| compound | symmetry | method | result | expt. |
|---|---|---|---|---|
| La3Co | Pnma | r²SCAN | density 6.59 g/cm³; energy above competing phases 29 meV/atom; cohesive energy 4.15 eV/atom; states at Fermi level 0.94 per eV per atom | - |
| FeCd11As24 | C222 | r2SCAN+rVV10 | density 5.81 g/cm³; energy above competing phases 41 meV/atom; cohesive energy 2.68 eV/atom | - |
| ordered Hf0.25Ti0.75N | Pm-3m | r²SCAN | density 7.76 g/cm³; energy above competing phases 37 meV/atom; cohesive energy 6.85 eV/atom; states at Fermi level 0.41 per eV per atom | - |
| Ti2Zn2In | Cmmm | r2SCAN+rVV10 | density 6.95 g/cm³; energy above competing phases 39 meV/atom; cohesive energy 3.42 eV/atom; states at Fermi level 0.55 per eV per atom | - |
| rock-salt HgTe | Fm-3m | r2SCAN+rVV10 | density 9.87 g/cm³; energy above competing phases 94 meV/atom; cohesive energy 1.69 eV/atom; states at Fermi level 0.60 per eV per atom | HgTe (F-43m): cohesive energy 71.7 kcal/mol; HgTe (zincblende, F-43m): density 8.12 g/cm³ (calculated from unit cell) |
| MnCoB3 | Cmcm | r²SCAN | density 6.30 g/cm³; energy above competing phases 26 meV/atom; cohesive energy 5.57 eV/atom; states at Fermi level 0.30 per eV per atom | - |
| chalcopyrite Ga0.5Al0.5As | - | r²SCAN | density 4.48 g/cm³; energy above competing phases 4 meV/atom; cohesive energy 3.58 eV/atom | - |
| RhPtBe2 | Fm-3m | r²SCAN | density 12.09 g/cm³; energy above competing phases -34 meV/atom; cohesive energy 5.48 eV/atom; states at Fermi level 0.20 per eV per atom | - |
| Y2Rh2In | Immm | r²SCAN | density 7.79 g/cm³; energy above competing phases 9 meV/atom; cohesive energy 5.15 eV/atom; states at Fermi level 0.56 per eV per atom | - |
| InHf4S8 | R-3m | r2SCAN+rVV10 | density 5.47 g/cm³; energy above competing phases 40 meV/atom; cohesive energy 5.79 eV/atom; states at Fermi level 0.31 per eV per atom | - |
| BaMgPF | P4/nmm | r²SCAN | density 3.96 g/cm³; energy above competing phases -30 meV/atom; cohesive energy 4.31 eV/atom | - |
| Ti2Ni3Ge | P63/mmc | r²SCAN | density 7.45 g/cm³; energy above competing phases 87 meV/atom; cohesive energy 5.05 eV/atom; states at Fermi level 0.88 per eV per atom | - |
| Ca7FeRu16O48 | P-31m | r²SCAN | density 5.09 g/cm³; energy above competing phases 30 meV/atom; cohesive energy 5.14 eV/atom | - |
| CeAuGa3 | I4mm | r2SCAN+rVV10 | density 9.13 g/cm³; energy above competing phases -21 meV/atom; cohesive energy 4.11 eV/atom; states at Fermi level 0.33 per eV per atom | - |
| Ca2CrMoO6 | C2/m | r2SCAN+U | density 4.74 g/cm³; energy above competing phases 20 meV/atom | - |
| Nb3O | R-3c | r²SCAN | density 8.22 g/cm³; energy above competing phases 140 meV/atom; cohesive energy 6.48 eV/atom; states at Fermi level 0.62 per eV per atom | - |
| AgSbTe | Pnma | r2SCAN+rVV10 | density 6.07 g/cm³; energy above competing phases 64 meV/atom; cohesive energy 2.84 eV/atom | - |
| Ba17Ca9LaO27 | P3m1 | PBE0 | density 5.46 g/cm³; energy above competing phases 95 meV/atom | - |
| chalcopyrite CdSiSb2 | - | r2SCAN+rVV10 | density 5.33 g/cm³; energy above competing phases 79 meV/atom; cohesive energy 2.90 eV/atom | - |
| K2SrCdSb2 | Pmc2_1 | r²SCAN | density 4.26 g/cm³; energy above competing phases -14 meV/atom; cohesive energy 2.40 eV/atom | - |
| SrLaO | C2/m | r2SCAN+rVV10 | density 3.59 g/cm³; energy above competing phases 55 meV/atom; cohesive energy 5.04 eV/atom; states at Fermi level 0.44 per eV per atom | - |
| Ca2BiMnO6 | Cmc2_1 | r²SCAN | density 5.04 g/cm³; energy above competing phases -2 meV/atom; cohesive energy 5.00 eV/atom | - |
| SiSe2 | P-3m1 | rev-vdW-DF2 | density 4.75 g/cm³; energy above competing phases 67 meV/atom | SiSe2 (Ibam): density 3.65 g/cm³ |
| K2AgNbS4 | Fddd | r²SCAN | density 3.02 g/cm³; energy above competing phases -2 meV/atom; cohesive energy 4.03 eV/atom | - |